At the r²SCAN level, Nb hopping between interstitial positions in Ti5Si3 (pentatitanium trisilicide) (space group P6_3/mcm) shows a magnetic moment of Nb (at the transition state) of 0 μB, a relaxation volume (at the transition state) of 18.8 Å³, a shortest Nb-Ti distance (at the transition state) of 2.33 Å and a shortest Nb-Si distance (at the transition state) of 2.92 Å.